First-principles data

| Crystal | Symmetry | experiment | Functional | Formation enthalpy [eV atom⁻¹] |
|---|---|---|---|---|
| Nd-Cu-Al compound Nd₃CuAl₅ | P-62m | - | r²SCAN | -0.48 |
| CeZrOs4 | P-3m1 | - | GGA-PBE | -0.28 |
| AgGeI₃ | P3m1 | - | r²SCAN+rVV10 | -0.23 |
| rhodium iridium oxide (RhIrO₃) | P2₁/c | - | r²SCAN | -0.72 |
| calcium hafnate | Cmcm | CaHfO3 (Pnma): formation enthalpy = -425.1 kcal/mol (298 K) | r²SCAN | -3.59 |
| lutetium silver telluride (LuAgTe₂) | P3m1 | - | r²SCAN+rVV10 | -0.97 |
| titanium copper nitride (Ti₂CuN) | P6₃/mmc | - | r²SCAN | -0.99 |
| barium calcium silicide (BaCaSi) | Pnma | - | r²SCAN | -0.54 |